Q: What does ωB97M-V//ωB97X-D3(BJ) give for the reactant complex of the gas-phase insertion Si(CH3)3(N(CH3)2) + SiHCl → CH3N(CH3)Si(CH3)2SiHClCH3 (spin multiplicity 1) (remark: not checked against measurements)?
A: The enthalpy at 298 K relative to the separated reactants is -118.2 kJ/mol.

Q: What does ωB97M-V//ωB97X-D3(BJ) give for the reactant-side complex (gas-phase insertion, IrH(PF₃)₄ + SiH₂ → Ir(SiH₃)(PF₃)₄) (spin multiplicity 1) (remark: not checked against measurements)?
A: The enthalpy at 298 K relative to the separated reactants is -52.4 kJ/mol.

Task: estimate the r²SCAN-D4//ωB97X-D3(BJ) result for the product complex of the gas-phase abstraction Pt(CH3)2(cod) + O → Pt(cyclo[CH2CH2CHCHCH2CHCHCH])(CH3)2 + OH (triplet; cod: 1,5-cyclooctadiene) (remark: not checked against measurements).
Answer: enthalpy at 298 K relative to the separated reactants -176.1 kJ/mol

Task: estimate the PW6B95-D3(BJ)//ωB97X-D3(BJ) result for an intermediate of the gas-phase ligand exchange Sc(N(CH3)2)3 + Zn(C2H5)2 → Sc(N(CH3)2)2(C2H5) + Zn(N(CH3)2)(C2H5) (singlet spin state, old bonds retained alongside the new) (remark: not checked against measurements).
Answer: enthalpy at 298 K relative to the separated reactants -111.3 kJ/mol

Q: What does r²SCAN-D4//ωB97X-D3(BJ) give for the reactant complex of the gas-phase ligand exchange HfH2(CH3O)2 + AlH3 → HfH3(CH3O) + AlH2(CH3O) (singlet) (remark: not checked against measurements)?
A: The enthalpy at 298 K relative to the separated reactants is -160.8 kJ/mol.

Q: What does ωB97M-V//ωB97X-D3(BJ) give for the reactant complex of the gas-phase ligand exchange MgCp2 + AlCl3 → MgCpCl + AlCpCl2 (spin multiplicity 1) (remark: not checked against measurements)?
A: The enthalpy at 298 K relative to the separated reactants is -83.5 kJ/mol.

Task: estimate the ωB97M-V//ωB97X-D3(BJ) result for the gas-phase NbH₂F₃ + AlH₃ ligand-exchange product complex before dissociation into NbH₃F₂ and AlH₂F (spin multiplicity 1) (remark: not checked against measurements).
Answer: enthalpy at 298 K relative to the separated reactants -181.8 kJ/mol

Q: What does PW6B95-D3(BJ)//ωB97X-D3(BJ) give for the product complex of the gas-phase ligand exchange SiH(N(CH3)2)3 + Al(CH3)3 → SiH(CH3)(N(CH3)2)2 + Al(N(CH3)2)(CH3)2 (spin multiplicity 1) (remark: not checked against measurements)?
A: The enthalpy at 298 K relative to the separated reactants is -117.9 kJ/mol.

Task: estimate the PBE0-D3(BJ)//ωB97X-D3(BJ) result for the reactant complex (RC) for the abstraction Al(C₂H₅)₃(g) + Cl(g) → Al(CH₃CH)(C₂H₅)₂(g) + HCl(g) (doublet spin state) (remark: not checked against measurements).
Answer: enthalpy at 298 K relative to the separated reactants -247.9 kJ/mol

Task: estimate the PBE0-D3(BJ)//ωB97X-D3(BJ) result for the pre-reactive complex for gas-phase ligand exchange between TiH₃I and AlH₃ to form TiH₄ and AlH₂I (spin multiplicity 1) (remark: not checked against measurements).
Answer: enthalpy at 298 K relative to the separated reactants -199.4 kJ/mol

Task: estimate the ωB97M-V//ωB97X-D3(BJ) result for the gas-phase MoH(O)₂Cl + SiH₄ ligand-exchange product complex before dissociation into MoH₂(O)₂ and SiH₃Cl (spin multiplicity 1) (remark: not checked against measurements).
Answer: enthalpy at 298 K relative to the separated reactants 26.6 kJ/mol

Task: estimate the ωB97M-V//ωB97X-D3(BJ) result for the product complex of the gas-phase protolysis TaH2Cp2Cl + HCl → TaHCp2Cl2 + H2 (singlet) (remark: not checked against measurements).
Answer: enthalpy at 298 K relative to the separated reactants -77.0 kJ/mol